DFT results

| Formula | Space group | Case | Theory | Remark | Result |
|---|---|---|---|---|---|
| InP | - | W replacing In (W_In), charge state +1, 2 unpaired electrons | r²SCAN | - | radial distance R of the 4 nearest P atoms from W 2.37 Å; spring constant along the W–P axis for each of the 4 nearest P atoms 9.5 eV/Å² |
| substitutional fluorine impurity (F_O) in amorphous InGaZnO₄ | - | fourfold O site in the pristine host, with Ga at 2.02 Å and In at 2.11, 2.16 and 2.29 Å | HSE06 | a learned potential made the glass; not checked against measurements; one site in one model | E_CBM - E(+1/-1) -1.44 eV |
| bare (0001)-oriented ruthenium surface | - | ordered monolayer of the alkyne C14H26 (R-C≡CH → RCC* + ½ H2, R = dodecyl), grafting density 4.54 molecules/nm², 2 per simulation cell | rev-vdW-DF2 | this kind of calculation missed its lab check | SAM thickness (uncoated surface's top atom to molecules' top atom, H atoms excluded) 14.3 Å |
| Ge | Fd-3m | under a constant hydrostatic pressure of 8 GPa, in tension along [100], other stresses relaxed, stress and strain counted from the hydrostatic state | RPBE | not checked against measurements; in r2SCAN an instability sets in before the peak | ideal strength in tension (first peak of the true stress vs. strain curve) 17.2 GPa; engineering strain at the peak of the tensile stress–strain curve 22.5 % |
| surface decomposition of MoOBr₂* to MoOBr* + Br* on the Si termination of tetragonal-phase MoSi₂(112) | - | - | rev-vdW-DF2 | this method missed its lab check; no saddle, as the path falls straight to the products; the top lies below the separated reactants or products | proposed-path barrier height above the adsorbed initial state -0.06 eV |
| hexane adsorbed on hydroxylated α-Al2O3(0001), with 15.3 bridging OH per nm² | - | molecularly adsorbed at 0.73 per nm² | r²SCAN+rVV10 | - | total Bader charge summed over the adsorbate atoms, net of nuclear charge 0.00 e; shift in the local vacuum level above the surface upon adsorption -0.01 eV |
| silanol-terminated SiO₂(101) in the α-cristobalite structure, α_OH = 4.9 OH/nm² (single silanols only) | - | reaction OH* + aniline → NHPh* + H2O (surface group's replacement), surface supercell of 1.63 nm² | HSE06-D3(BJ)//r²SCAN+rVV10 | not checked against measurements | adsorption energy of the reactant before it reacts (negative values mean binding) -0.88 eV; reaction energy from separated reactants to separated products 0.12 eV; E(separated products, best site found) − E(separated reactants) 0.05 eV; pre-desorption reaction energy, from separated reactants to adsorbed products -0.19 eV; product desorption energy 0.31 eV |
| gas-phase reaction LaCp2(SH) → LaCp2 + SH | - | - | a collision-limit estimate on r²SCAN-D4//PBE0-D3(BJ) | not checked against measurements | log10(k∞,max/s⁻¹) at 200 °C -26.1; log10(k∞,max/s⁻¹) at 300 °C -18.7; log10(k∞,max/s⁻¹) at 400 °C -13.5 |
| reaction SiH3OC(CH3)(CHC(CH3)(O))* → SiH2OC(CH3)(CHC(CH3)(O))* + H* on Sc/Si-terminated ScSi(010) (axes c < a < b) | - | - | harmonic transition-state theory on optB88-vdW//rev-vdW-DF2 | the same calculation in rev-vdW-DF2 missed its lab check on barriers; the program warned about an electronic state; a lower, chelated state may have been missed; it probably has a faster way to split | log10 of the forward rate constant in s⁻¹ at 200 °C 9.7; log10 of the forward rate constant in s⁻¹ at 300 °C 10.4; log10 of the forward rate constant in s⁻¹ at 400 °C 10.9 |
| isolated system of one neutral beryllium atom and one neutral tungsten atom | - | lowest-lying state found, central collision (b = 0), energy in the centre-of-mass frame | scalar-relativistic LDA | not checked against measurements; lacks spin-orbit coupling, which matters here | minimum interatomic separation R_min in a collision at 1 eV 1.624 Å; minimum interatomic separation R_min in a collision at 3 eV 1.487 Å; minimum interatomic separation R_min in a collision at 10 eV 1.261 Å; minimum interatomic separation R_min in a collision at 30 eV 1.025 Å; minimum interatomic separation R_min in a collision at 100 eV 0.786 Å |
| Ti(NH₃)Br₃* → TiBr₃* + NH₃* on N/Ti-terminated TiN(100) | - | - | harmonic transition-state theory on r²SCAN+rVV10//rev-vdW-DF2 | the same calculation in rev-vdW-DF2 missed its lab check on barriers | log10 of the forward rate constant in s⁻¹ at 200 °C 4.3; log10 of the forward rate constant in s⁻¹ at 300 °C 5.8; log10 of the forward rate constant in s⁻¹ at 400 °C 6.9 |
| wurtzite AlN co-doped with Ca (12.5% of cation sites) and Ti (12.5% of cation sites) | - | fully relaxed Al₃₆Ca₆Ti₆N₄₈ supercell, one special quasi-random structure | PBEsol | the same calculation in HSE06 missed its lab check | calculated electronic band gap (counting any defect levels) 1.22 eV |